With r2SCAN, we obtain for Na₂TbMoO₄(PO₄) in Ibca, orthorhombic an O 2p electron count per atom (filled states) of 4.9 and a barycentre of the filled part of the O 2p band referenced to the valence band edge Ev of -1.84 eV.
With r2SCAN+U, we obtain for KGdCoO3 in Cmcm a Js of 0.47 T.
With r2SCAN, we obtain for Sr₂MgCu₂ in Immm, orthorhombic a Mg quadrupolar coupling constant CQ (absolute value) of 5.05 MHz, a highest-frequency Mg NQR line of 1.41 MHz, an electric field gradient Vzz at Cu of -3.00 ×10²¹ V/m², an asymmetry parameter η of the Cu EFG tensor of 0.97, a Cu quadrupolar coupling constant CQ (absolute value) of 15.9 MHz and a highest-frequency Cu NQR line of 9.13 MHz.
With r2SCAN+rVV10, we obtain for SrBi2 in Cmcm a D(EF) with spin-orbit interaction of 0.31 per eV per atom.
Calculations on Rb₂NaPu₃O₁₂ in R3̄m, rhombohedral with r2SCAN yield a magnitude of the Pu spin magnetic moment with spin-orbit coupling of 0.95 μB and a total spin moment (SOC included) of 0.97 μB per formula unit.
With r2SCAN, we obtain for Sc₂CrZrS₆ in R3, rhombohedral a mean atoms-in-molecules (AIM) basin volume for Sc of 10.2 Å^3, a mean atoms-in-molecules (AIM) basin volume for Cr of 10.9 Å^3, a mean atoms-in-molecules (AIM) basin volume for Zr of 12.8 Å^3 and a mean atoms-in-molecules (AIM) basin volume for S of 26.9 Å^3.
With r2SCAN, we obtain for AgZnSn in I4/mmm a Sn 5p electron count per atom (filled states) of 2.6 and an EF-referenced center of mass of the occupied Sn 5p partial DOS of -3.21 eV.
With HSE06, we obtain for NiIr₂Pt in I4̄m2, tetragonal a theoretical Eg of 0.00 eV.